Calculated properties

polar orthorhombic (Pca21) Hf0.5Zr0.5O2 with K on 6.25% of the cation sites and compensating vacancies on 4.69% of the O sites, stress-free, one quasi-random Hf15Zr15K2O61 cell, uniform polarization reversal through the tetragonal structure | r2SCAN+rVV10 (remark: not checked against measurements; a more distorted form of the stress-free polar phase is lower; the tetragonal structure is distorted; the reversed state isn't stable) | barrier to reach the tetragonal phase 28.7 meV per formula unit
Ba-doped polar orthorhombic Hf0.5Zr0.5O2 (Pca2₁) with Ba on 3.12% of cation sites and charge-compensating vacancies on 1.56% of O sites, (001) film at -2% biaxial strain, one quasi-random Zr16Hf15BaO63 cell, uniform polarization reversal through the tetragonal structure | r2SCAN+rVV10 (remark: not checked against measurements; the reversed state isn't stable) | barrier to reach the tetragonal phase 60.3 meV per formula unit
polar orthorhombic (Pca21) Hf0.5Zr0.5O2 with Gd on 12.5% of the cation sites and compensating vacancies on 3.12% of the O sites, (111) film at +2% biaxial strain, one quasi-random Hf14Zr14Gd4O62 cell, uniform polarization reversal through the tetragonal structure | r2SCAN+rVV10 (remark: not checked against measurements; the polar phase is strongly distorted; the tetragonal structure is distorted; the reversed state isn't stable) | barrier to reach the tetragonal phase 7.4 meV per formula unit